{"compound": "Si at the Σ9 (114)[1-10] symmetric tilt grain boundary in fcc Rh", "system": "substituting on the most open Rh site, one solute atom per 1.23 nm²", "method": "DFT (r2SCAN)", "remark": "this method missed its lab check", "impurity segregation energy with respect to the substitutional position in bulk Rh (negative = attractive) [eV]": 0.12}